We ran r²SCAN+rVV10 on Sc-substituted wurtzite AlN (50% cation-site substitution) (cell relaxed to zero stress, single Al24Sc24N48 SQS, lowest-energy polarization inversion path found with no imposed uniformity, 48 f.u.) (remark: the saddle is unconfirmed) and found that its saddle-point volume per cation site is 23.13 Å³, its c/a (TS) is 1.267 and its theoretical Eg (at the transition state) is 1.49 eV.
We ran HSE on a Ge–vacancy defect pair (Ge(Al)–V(O)) in alpha-Al2O3 (spin-1/2 center with charge -2 and roughly C1 symmetry) and found that its total net spin on aluminum atoms is 0.17 electrons, its total net spin on germanium atoms is 0.51 electrons and its total net spin on oxygen atoms is 0.32 electrons.